According to HSEsol, ordered K₂Se₀.₂₅S₀.₇₅ (Pm3̄m) (remark: doubtful: it includes the strain energy of another functional's geometry) has a ΔH_mix relative to K₂S (Fm3̄m) and K₂Se (Fm3̄m) of 2.390 meV atom⁻¹.